compound  space group  theory  result
monoclinic Ag2SiTe3  P2_1/c, no. 14  GGA-PBEsol  lowest optical-branch frequency at the BZ center (negative for an imaginary mode) 28.40 cm⁻¹
rhombohedral Ba2AgO2F  R-3m, no. 166  SevenNet-0+D3(BJ) (machine-learned potential)  bulk modulus B_0 45 GPa